First-principles data

crystal & symmetry & case & theory & remark & result & lab value \\
\hline
In₂Zn₂YLa (112̄0) & No. 164 & 7.0 Å film & AM05 & - & E_vac − EF 3.2 eV & - \\
RuNb₈ & No. 139 & - & DFT (PBEsol) & - & E_f -0.1 eV atom⁻¹ & - \\
ilmenite SnZnO₃ (101̄1) & - & 17.5 Å film & vdW-DF-C09 & - & electron affinity (EA) 5.3 eV & - \\
Co₃Ir₅ & No. 65 & neutral Co antisite on the Ir site (site 1 of 3), 32-atom cell, Ir-rich & DFT (r2SCAN) & - & defect formation enthalpy ΔHf 0.0 eV & - \\
IrSc₆O₁₂ & No. 148 & - & r²SCAN+D3(BJ) & - & net spin moment 0.2 Bohr magnetons per atom & - \\
Ta₂CuO₆ & No. 71 & W substituting for Ta, 1 in 8 & hybrid DFT (HSE06) & - & calculated widest DOS gap near the Fermi level EF 2.213 eV; calculated occupied-unoccupied gap 0.000 eV; total spin moment per cell 3 μB; maximum spin magnetic moment on a single atom 0.658 μB & undoped Ta2CuO6 (phase not stated): band gap 2.4 eV (approximate) \\
AlHg₂AgS₄ (100) & No. 121 & 14.4 Å film & HISS & - & ionization energy 7.4 eV & - \\
SrB₂S₄ & No. 10 & As substituting for S (site 1 of 2), 1 in 16 & hybrid DFT (HSE06) & - & calculated widest DOS gap near the Fermi level EF 1.431 eV; calculated occupied-unoccupied gap 1.317 eV; total spin moment per cell 1 μB; maximum spin magnetic moment on a single atom 0.359 μB & - \\
Mg₂B & No. 164 & - & rVV10 & - & electronic DOS in a window of about ±0.2 eV centered on the Fermi energy 0.294 states/eV per atom & - \\
Pt₈Sb (110) & No. 139 & 11.9 Å film & hybrid DFT (HSE06) & - & E_vac − EF 5.5 eV & - \\
PtCo₂W (100) & No. 119 & 7.3 Å film & DFT (r2SCAN) & - & electronic DOS in a window of about ±0.2 eV centered on the Fermi energy 0.740 states/eV per atom; spin polarisation of the electronic states near the Fermi level -12.62 %; maximum spin magnetic moment on a single atom 1.918 μB & - \\
FeLa₂LiO₆ & No. 148 & Ba substituting for La, 1 in 8 & OFR2 & not the ground state & total spin moment per cell 13 μB; maximum spin magnetic moment on a single atom 2.286 μB & - \\
SrO₂ (100) & No. 71 & 18.9 Å film & optB88-vdW & - & ionization energy 3.5 eV & - \\
AlCa₃O & No. 221 & - & DFT (PBEsol) & - & bulk modulus 55 GPa & - \\
Ni₄Co (101̄1) & No. 166 & 6.3 Å film & DFT (PBEsol) & - & calculated bandgap 0.0 eV & - \\
CrMo₂NbN₄ & No. 156 & B substituting for N (next to 6 Mo), 1 in 16 & hybrid DFT (HSE06) & - & electronic DOS in a window of about ±0.4 eV centered on the Fermi energy 0.363 states/eV per atom & - \\
Zn₃Zr₂Hf (110) & No. 123 & 4.6 Å film & hybrid DFT (HSE06) & doubtful: the cell's symmetry or starting geometry may have kept it from a lower structure & electronic DOS in a window of about ±0.2 eV centered on the Fermi energy 0.908 states/eV per atom & - \\
Y2Ge3 & Immm & neutral Y vacancy, 25-atom cell & DFT (r2SCAN) & - & electronic DOS in a window of about ±0.4 eV centered on the Fermi energy 0.389 states/eV per atom & - \\
SnAg₂STe₂ & No. 8 & Se substituting for Te, 1 in 12 & DFT (r2SCAN) & doubtful: it includes the strain energy of another functional's geometry & substitution energy -0.3 eV & - \\
B2 PdMn & No. 221 & Pb substituting for Mn, 1 in 16 & DFT (PBEsol) & - & electronic DOS in a window of about ±0.4 eV centered on the Fermi energy 0.623 states/eV per atom; spin polarisation of the electronic states near the Fermi level -2.96 %; total spin moment per cell 3.896 μB; maximum spin magnetic moment on a single atom 3.896 μB & - \\
AlAg₂Sc₂ (110) & No. 65 & 8.4 Å film & DFT (PBEsol) & - & surface energy per unit area 1.6 J/m2 & - \\
Be₂Ge₂P₃Sb & No. 5 & - & hybrid DFT (HSE06) & - & E_f -0.2 eV atom⁻¹ & - \\
Co₂GeSi & No. 146 & Cu substituting for Ge (site 2 of 2), 1 in 8 & r²SCAN+rVV10 & doubtful: it includes the strain energy of another functional's geometry & substitution energy 0.2 eV & - \\
Tl₂SeCl₂Br₄ & No. 87 & neutral Br antisite on the Cl site, 36-atom cell & DSH & - & calculated widest DOS gap near the Fermi level EF 2.994 eV; calculated occupied-unoccupied gap 2.994 eV & - \\